First-principles data

WC run on MoNi3 [P63/mmc] (remark: doubtful: it includes the strain energy of another functional's geometry) finished: structural energy difference relative to the I4/mmm form = 33.40 meV per atom
hybrid DFT (HSE06) run on trigonal Ta₂Ru [P3̄m1, No. 164] (remark: doubtful: it includes the strain energy of another functional's geometry) finished: structural energy difference relative to the I4/mmm form = -1.80 meV per atom